First-principles data

Crystal; Space group; Case; Functional; Result
monoclinic Cu₂SnS₃; -; (010) facet, film thickness 5.8 Å; DFT-r2SCAN; "mean distance to the closest neighbouring atom 2.283 Å; distance between the top and bottom atomic planes of the slab 4.185 Å; minimum distance between any two atoms 2.239 Å"
TiZr; No. 59; (100) facet, film thickness 10.7 Å; DFT-PBEsol; "mean distance to the closest neighbouring atom 2.850 Å; distance between the top and bottom atomic planes of the slab 9.222 Å; minimum distance between any two atoms 2.761 Å"
MgZn₂S₃; No. 160; (112̄0) facet, film thickness 3.8 Å; DFT-PBEsol; "mean distance to the closest neighbouring atom 2.262 Å; distance between the top and bottom atomic planes of the slab 2.401 Å; minimum distance between any two atoms 2.239 Å"
Sc3InN4; C2/m; (010) surface, 6.5 Å film; DFT-PBE; "mean distance to the closest neighbouring atom 2.094 Å; distance between the top and bottom atomic planes of the slab 4.831 Å; minimum distance between any two atoms 2.046 Å"
GeSiO₄; No. 113; (100) facet, film thickness 4.4 Å; DFT-PBE; "mean distance to the closest neighbouring atom 1.681 Å; distance between the top and bottom atomic planes of the slab 3.815 Å; minimum distance between any two atoms 1.632 Å"
MgSiO₃ ilmenite; -; (0001) facet, film thickness 9.1 Å; DFT-r2SCAN; "mean distance to the closest neighbouring atom 1.804 Å; distance between the top and bottom atomic planes of the slab 7.418 Å; minimum distance between any two atoms 1.740 Å"
wurtzite CdS; -; (101̄0) facet, film thickness 7.1 Å; DFT-r2SCAN; "mean distance to the closest neighbouring atom 2.469 Å; distance between the top and bottom atomic planes of the slab 5.303 Å; minimum distance between any two atoms 2.430 Å"
Ge₄H; -; sheet, Cl substituted for the outermost H atoms; DFT-PBE; "mean distance to the closest neighbouring atom 2.364 Å; out-of-plane distance between the outermost atoms 15.16 Å; substituent–host nearest-neighbor distance in the film 2.181 Å"